Al3Ga7Sr4Ge13 in P-43n, No. 218 was studied in r2SCAN, where its E_form equals -0.31 eV atom⁻¹. Within PBEsol, with HSE06's band energies, WSe2 in P-6m2 (carriers: electrons) is found to have a μn from full matrix elements, maximum over axes of 1600 cm²/Vs, an in-plane electron mobility (ab plane) of 1300 cm²/Vs, an electron mobility along the c axis of a tetragonal, trigonal or hexagonal crystal of 1600 cm²/Vs, an electron weighted mobility μw (mobility × DOS mass^(3/2)) of 1200 cm²/Vs, an electron transport lifetime τtr of 330 fs and a magnitude of the Seebeck coefficient at an electron concentration of 10¹⁸ cm⁻³ in that model of 420 μV/K. Within r2SCAN+rVV10, InBiSi2Te6 in P312, No. 149 is found to have a calculated smallest direct gap of 1.03 eV. Within r2SCAN, In3Se2S2 in Imma, No. 74 is found to have a density of 5.21 g/cm^3, an E_hull (compound itself excluded from the hull) of 83 meV per atom, a crystal binding energy relative to isolated atoms of 3.24 eV atom⁻¹ and a DOS at the Fermi level of 0.32 per eV per atom. a (100)-oriented TiMnSiO5 surface in C2/c, No. 15 was studied in r2SCAN+U, where its E_vac − E_VBM equals 6.90 eV. Cu2GeO3 in Cmc21 (temperature: 600, bands: hse06, carriers: holes, doping: 19) was studied in perturbation theory (r2SCAN+U), where its clamped-ion permittivity ε∞ used for AMSET transport calculations equals 4.1. Within Boltzmann equation in r2SCAN, gamma-TaON is found to have a Wigner coherence term as a fraction of the total lattice thermal conductivity at room temperature (r2SCAN, Boltzmann transport) of 4.31 %, a κL,max/κL,min at room temperature (r2SCAN, BTE) of 1.84, a lattice thermal conductivity along the least conductive direction at room temperature (BTE, r2SCAN) of 6.68 W/m·K, a mean relative phonon linewidth at room temperature (r2SCAN) of 1.9 % and a lattice thermal conductivity (κxx + κyy + κzz)/3 at room temperature (r2SCAN, BTE) of 8.63 W/m·K. Within r2SCAN, a (20-21)-oriented W4ScC5 surface in P6_3/mmc, No. 194 is found to have a surface energy per unit area of 3.32 J/m^2. Within r2SCAN, GaScZnS4 in I-4, No. 82 is found to have an orientationally averaged coefficient of linear thermal expansion αL at room temperature from fully quasiharmonic r²SCAN calculations of 5.4 ppm/°C and a proportion of the positive part of the thermal expansion coefficient α at room temperature cancelled by phonons with Grüneisen parameter γ < 0, from the r2SCAN functional of 26 %. Within r2SCAN, c-BN is found to have a piezoelectric d coefficient for hydrostatic loading of 0.0 pC/N, a maximum shear piezoelectric coefficient of 2.1 pC/N and a maximum thickness-shear electromechanical coupling coefficient k² of 3.1 %. Within rev-vdW-DF2, GaAsS3 in Cmc2_1, No. 36 is found to have an E_form of -0.39 eV atom⁻¹. W2LiO4I2Br3 in P-1, No. 2 was studied in r2SCAN+rVV10, where its net spin moment equals 0.00 μ_B/atom. Ge5S6 in F-43m, No. 216 was studied in r2SCAN, where its net spin moment equals 0.00 μ_B/atom. Within r2SCAN+U, CoLiSiO4 in C2, No. 5 is found to have a bulk elastic modulus of 68 GPa. HfEr2S5 in C2/m, No. 12 was studied in r2SCAN+rVV10, where its density equals 5.71 g/cm^3 and its E_hull (compound itself excluded from the hull) equals 47 meV per atom. ordered Ba0.25Sr0.75MnO3 in P-6m2, No. 187 was studied in r2SCAN+U, with HSE06's ε∞, where its εs equals 28.9.